First-principles data

compound & space group & case & method & remark & result & experiment \\
\hline
hexagonal La₅Sn₃Br & P6₃/mcm, No. 193 & neutral tin-on-bromine antisite defect (Sn_Br), supercell size: 36 atoms, reference: pure elements & r²SCAN & - & E_form 3.0 eV & - \\
tetragonal Yb₂H₂BrCl & P4mm, No. 99 & - & HSE & - & atomic volume 19 Å³/atom & - \\
orthorhombic InGa₄ScN₆ & Pmm2, No. 25 & - & HSE & - & average distance from In to its 4 nearest neighbors 2.137 Å & - \\
Ba4SbS2 & Cmcm & (110) surface, 8.9 Å film & PET-OMat-S (machine-learned potential) & - & surface energy 0.4 J/m² & - \\
TaNbW6 & P4/mmm & neutral Ta-on-Nb antisite, 32-atom cell, from the pure elements & r²SCAN & - & E_form -0.1 eV & - \\
tetragonal AgBi₃Te₄ & I4/mmm, No. 139 & - & r²SCAN & - & heat of formation -0.1 eV per atom & - \\
tetragonal NbRu₂RhAl₂ & P4mm, No. 99 & - & r²SCAN & - & heat of formation -0.7 eV per atom & - \\
monoclinic Ca₂RuIrSn₄ & Pm, No. 6 & - & GGA-PBEsol & - & atomic volume 22 Å³/atom & - \\
orthorhombic calcium metaplumbate & - & - & r²SCAN & - & calculated electronic band gap 1.2 eV & - \\
tetragonal ordered LaGa₀.₈Al₀.₂ & P4/mmm, No. 123 & neutral missing gallium atom (V_Ga) (site 1 of 2), supercell size: 40 atoms, reference: pure elements & DFT-LDA & doubtful: it includes the strain energy of another functional's geometry & E_form 1.5 eV & - \\
orthorhombic ordered Cd₀.₅Zn₀.₅S (110) surface & Pmn2₁, No. 31 & 6.8 Å thick layer & GGA-PBEsol & - & ionisation energy 6.0 eV & - \\
monoclinic GaAlAsSb & Cm, No. 8 & germanium on the gallium site (Ge_Ga) (site 1 of 3), 1/9 substitution & HSE & - & calculated E_gap (HOMO-LUMO) 0.000 eV & - \\
monoclinic Cd₂Zn₂Se₃Te & Pm, No. 6 & - & PET-OMat-S+D3(BJ) (machine-learned potential) & - & heat of formation -0.5 eV per atom & - \\
tetragonal V₈Al (110) surface & I4/mmm, No. 139 & 6.3 Å thick layer & GGA-PBEsol & - & surface energy 3.0 J/m² & - \\
tetragonal KLaFe₂O₆ & P4/mmm, No. 123 & - & DFT-LDA & - & density of electronic states g(E) within roughly 0.4 eV on either side of the Fermi level 0.281 states/eV per atom; max. atomic spin moment ms 2.995 Bohr magnetons & - \\
Cs3KCl4 & Cmmm & neutral Cs-on-K antisite, 32-atom cell & TM & - & calculated width of the largest electronic gap close to EF 4.734 eV; calculated E_gap (HOMO-LUMO) 4.734 eV & - \\
orthorhombic ordered AlAs₀.₆Sb₀.₄ (100) surface & Imm2, No. 44 & 8.3 Å thick layer & PBEsol+D3 & - & ionisation energy 5.2 eV & - \\
trigonal Sn₂Ge₂S₃Se₅ & P3m1, No. 156 & indium on the tin site (In_Sn) (next to 6 Se), 1/6 substitution & rMS-RPBEl & doubtful: it includes the strain energy of another functional's geometry & energy of substitution 0.4 eV & - \\
In6P5As & Pm & - & HSE & - & calculated width of the largest electronic gap close to EF 1.182 eV; calculated E_gap (HOMO-LUMO) 1.182 eV & - \\
orthorhombic Ni₅CuGe₂ & Pbam, No. 55 & neutral missing copper atom (V_Cu), periodic cell with 32 atoms & r²SCAN & - & average outward movement of the atoms coordinating the defect site -0.041 Å; largest displacement magnitude among host-lattice atoms 0.065 Å & - \\
AgInTe2 & Pna21 & - & PET-OMat-S (machine-learned potential) & - & heat of formation -0.3 eV per atom & AgInTe2 (I-42d): formation enthalpy = -123 kJ/mol \\
heazlewoodite-type trinickel diselenide (0001) surface & - & 4.7 Å thick layer & DFT-LDA & - & density of electronic states g(E) within roughly 0.2 eV on either side of the Fermi level 1.440 states/eV per atom & - \\
cubic RuNi₇ & Fm-3m, No. 225 & copper on the ruthenium site (Cu_Ru), 1/4 substitution & r²SCAN & - & cell parameter a 7.053 Å; average distance from the dopant site to its 12 nearest neighbors 2.479 Å; relative change in mean atomic volume -1.315 % & - \\
YTi2Ir2 & I4/mmm & - & SevenNet-l3i5 (machine-learned potential) & doubtful: it relaxed to a cell whose proportions differ from the given one's by over 8% & second-order elastic constant C44 11.30 GPa; Poisson's ratio (Voigt–Reuss–Hill average) 0.458; vL (polycrystal) 3.942 km s⁻¹; polycrystalline transverse sound velocity 1.103 km s⁻¹; θD from elastic constants 138.8 K & - \\
monoclinic Au₂Ag₃Zn₆ (001) surface & C2/m, No. 12 & 10.0 Å thick layer & HSE & doubtful: it includes the strain energy of another functional's geometry & surface energy 0.8 J/m² & - \\
tetragonal Ba₅Ca (110) surface & P4/mmm, No. 123 & 10.3 Å thick layer & GGA-PBEsol & - & surface energy 0.4 J/m² & - \\
orthorhombic La₄HF₃Cl₈ & Imm2, No. 44 & - & SevenNet-0+D3(BJ) (machine-learned potential) & - & GH 14.06 GPa; modulus of elasticity (Hill average) 36.20 GPa; max. Γ phonon freq. (computed cell) 1214 cm^-1; ΔE_mix vs. P63/mmc LaHCl₂ and P63/mmc LaFCl₂ 4.123 meV per atom; Poisson's ratio (Voigt–Reuss–Hill average) 0.288 & - \\
tetragonal Y₃Ag₂In (110) surface & P4/mmm, No. 123 & 10.2 Å thick layer & HSE & - & calculated electronic band gap 0.0 eV & - \\
monoclinic Ga₂V₂O₇ (010) surface & C2/m, No. 12 & 12.8 Å thick layer & HISS & - & magnetic moment 0.2 μB per atom & - \\
Fe₄IrAl₅ & - & film with its surfaces parallel to the (110) planes, approximately 8 Å thick & HSE & - & magnetic moment 1.0 μB per atom & - \\
TiMoAlC & P63mc & (11-20) surface, 4.5 Å film & GGA-PBEsol & - & density of electronic states g(E) within roughly 0.2 eV on either side of the Fermi level 0.621 states/eV per atom & - \\
orthorhombic Rh₅Sn (010) surface & Cmmm, No. 65 & 17.4 Å thick layer & DFT-LDA & doubtful: it includes the strain energy of another functional's geometry & surface energy 3.2 J/m² & - \\